Calculated properties

## Pd5Te(010) surface in C2/m, 11.9 Å film
r2SCAN+SOC results
density of states within about 0.2 eV of the Fermi level: 0.598 states/eV per atom

## YSc2Sb3 in I4/mmm, (100) surface, 6.3 Å film
r2SCAN+SOC results
remark: doubtful
density of states within about 0.2 eV of the Fermi level: 0.429 states/eV per atom